| formula | symmetry | case | theory | result |
|---|---|---|---|---|
| K₃LiGe₂Si₂ | Pnma | (101) face | r2SCAN meta-GGA | surface energy σ 0.33 J/m² |
| Rh2RuTe6 | P2/m | - | r2SCAN+rVV10 | formation energy from the elements -0.45 eV/atom |
| Na₃ZnMn₂FeSc₃O₁₀ | Cm | - | HSE06 hybrid DFT | calculated VBM–CBM gap 1.60 eV |
| AlSi₃ | P1̄ | - | r2SCAN meta-GGA | atomic volume 19.8 Å3/atom |
| Al2Ge3 | P-3m1 | - | the learned potential PET-MAD, at its own relaxed structure and not DFT's | MLIP-relaxed volume 22.17 Å3/atom; formation energy ΔE_f with structures relaxed and evaluated by a machine-learned interatomic potential 0.056 eV/atom; MLIP energy above competing phases (MLIP-relaxed structures) 56 meV per atom |
| CuAl₂SbO₆ | P1̄ | spin-unpolarized | r2SCAN+rVV10 | D_calc 5.46 g/cm3; atomization energy per atom 5.46 eV/atom |
| Ni9Sn | Cmmm | (110) surface | r2SCAN meta-GGA | work function Φ 4.63 eV |
| TiCo7 | Fm-3m | j: 0.1, double counting: fixed, bands: pbesol, kelvin: 600 | PBEsol+DMFT at 600 K with J = 0.1 eV and a fixed double counting, paramagnetic | E_g (DMFT, paramagnetic) 0.0 eV; effective mass enhancement from dynamical mean-field theory 1.50; DMFT Sommerfeld coefficient C_el/T per formula unit 46.7 mJ/(mol K²); largest long-lived local moment along one axis in paramagnetic DMFT 0.20 μ_B; maximum root-mean-square z component of the instantaneous local moment in DMFT 1.51 μ_B |